Computed values

- pseudomorphic nickel on a bare TiN (100) surface: rev-vdW-DF2 (remark: the same calculation in r2SCAN+rVV10 missed its lab check on wetting; the program warned about an electronic state) monolayer binding energy per adatom, relative to atoms in vacuum, for the first ML (> 0 if bound) 3.83 eV
- pseudomorphic cobalt on copper (111): r2SCAN+rVV10 in VASP (remark: this method missed its lab check on wetting) monolayer binding energy per adatom, relative to atoms in vacuum, for the first ML (> 0 if bound) 4.47 eV, energy cost per atom of placing the first monolayer in the second layer, with the substrate's top layer above it -0.17 eV
- pseudomorphic niobium on gold (110): rev-vdW-DF2 (remark: the same calculation in r2SCAN+rVV10 missed its lab check on wetting; the program warned about an electronic state) monolayer binding energy per adatom, relative to atoms in vacuum, for the first ML (> 0 if bound) 6.27 eV
- pseudomorphic Pd on Cu(100): RPBE (remark: the same calculation in r2SCAN+rVV10 missed its lab check on wetting) monolayer binding energy per adatom, relative to atoms in vacuum, for the first ML (> 0 if bound) 3.18 eV, energy cost per atom of placing the first monolayer in the second layer, with the substrate's top layer above it 0.02 eV